Calculated properties

compound, system, functional, Bader charge of Al (ground state) [e], change in the Bader charge of Al (from the perfect crystal) [e]
corundum (aluminium oxide), "lead-for-aluminum substitution (PbAl), charge +1, atom: Al with 6 O at 1.84 to 2.02 Å, 2.9 Å from the defect", r2SCAN meta-GGA, 2.51, 0.00